DFT results

hybrid DFT (HSE06) run on hafnon (hafnium orthosilicate), selenium dopant on an oxygen site (SeO) finished: nearest-neighbor Se-Si distance (charge state +1) = 2.15 Å, off-center distance of the Se dopant, charge state +1 = 0.44 Å, nearest-neighbor Se-Si distance (charge state 0) = 2.08 Å, off-center distance of the Se dopant, charge state 0 = 0.45 Å, nearest-neighbor Se-Si distance (charge state -2) = 2.41 Å, off-center distance of the Se dopant, charge state -2 = 0.31 Å